HSE06+D3(BJ) gives TaPtSe4 [P2/m] (remark: doubtful: it includes the strain energy of another functional's geometry) an E − E(P3̄m1 order, 0% unlike pairs) of 107.1 meV/atom.
SevenNet-0 (machine-learned potential) gives TiNbAlC [P63mc] an E − E(P3̄m1 order, 0% unlike pairs) of -23.68 meV/atom.